DFT results

pristine Ni(111), ordered monolayer of the thiol C18H38S (R-SH → RS* + ½ H2, R = octadecyl), packing density 4.81 molecules/nm², 1 per supercell by r2SCAN+rVV10 on rev-vdW-DF2 geometries (remark: not checked against measurements; uncertain by about 0.2 μB) -> adsorption-induced change in the spin magnetic moment of the ferromagnetic slab -0.4 μB per molecule